Calculations on CaY2As2 (P4/mbm, tetragonal) with PET-OMAD-S (machine-learned potential) yield an elastic constant C44 of 46.62 GPa, a ν_H of 0.212, a polycrystalline P-wave velocity of 5.154 km/s, a speed of sound (shear waves, polycrystal) of 3.115 km/s and a Debye temperature Θ_D from the average sound velocity of 357.4 K.
With EAM (force field), we obtain for CoCuAl (P3m1, trigonal) (remark: doubtful: it relaxed to a cell whose proportions differ from the given one's by over 8%) an elastic constant C44 of 25.58 GPa and a ν_H of 0.338.